The reaction MoO2(acac)* + H2 → MoHO2* + Hacac on β-Si3N4(0001) with 6.0 OH and 6.0 NH per nm², carrying the product of O-H* + MoO2(acac)2 → O-MoO2(acac)* + Hacac (cell footprint 1.50 nm²) was studied in r2SCAN+rVV10 (remark: the slab has a lower form), where its q$_{Bader}$ of the reacting Mo atom at the transition state equals 2.65 e.

gaseous Te(NMe2)⁺ (singlet, cation of: (dimethylamido)tellurium) was studied in r2SCAN-D4//ωB97X-D3(BJ), where its relative electronic energy of the triplet (singlet = 0) equals 0.07 eV.

the TiClBr + Br⁻ channel of DEA to gaseous TiClBr$_2$ was studied in ωB97M-V//ωB97X-D3(BJ) (remark: not checked against measurements), where its thermochemical reaction threshold ΔE(0 K) equals 0.36 eV.

Within LAK ΔSCF on r2SCAN geometries, an In atom (neighbours O at 2.13, 2.21, 2.23, 2.26 and 2.31 Å; H at 1.82 Å; nearest metal In at 3.06 Å; 1.82 Å from the defect) at interstitial H (charge -1; as H on metal; nearest metals In at 1.8 Å, In at 2.1 Å, Ga at 3.3 Å, Zn at 3.4 Å and In at 3.6 Å) in amorphous In-Ga-Zn oxide (In:Ga:Zn = 2:2:1) (remark: not checked against measurements; a learned potential made the glass; usually not the lowest form at this charge; without the cell's charged background, about 0.2 eV higher per unit of positive charge) is found to have an In 3d binding energy relative to the average for indium in the defect-free film of -0.23 eV.

Within r2SCAN+rVV10, one Sb atom on substrate-free monolayer 1H-MoSe$_2$ with an isolated O_Se point defect in the top Se sublayer (TS for passing through the sheet) is found to have an out-of-plane position relative to the sheet center plane of -1.40 Å, a net Bader charge of Sb of 0.48 e, a m$_{Hirshfeld}$(Sb) of 0.18 μB, a M$_{tot}$ of 1 μB, a shortest Sb-Se distance of 2.50 Å and a shortest Sb-Mo distance of 2.62 Å.

Within PBE0-D3(BJ)//ωB97X-D3(BJ), dissociative electron attachment to gas-phase H$_2$CN yielding CH$_2$⁻ + N (parent molecule: methaniminyl radical) (remark: not checked against measurements) is found to have a thermochemical reaction threshold ΔE(0 K) of 5.89 eV.

Within r2SCAN-D4//ωB97X-D3(BJ), the gas-phase dissociative electron attachment e⁻ + WCl3Br2 → WCl3Br⁻ + Br (remark: not checked against measurements) is found to have a thermochemical reaction threshold ΔE(0 K) of 0.27 eV.

Within PBE0-D3(BJ)//ωB97X-D3(BJ), the ionizing collision of an electron with a free CoH molecule yielding Co + H⁺ + 2e (remark: not checked against measurements; the double hybrid and the other functionals disagree) is found to have a thermochemical reaction threshold ΔE(0 K) of 16.13 eV.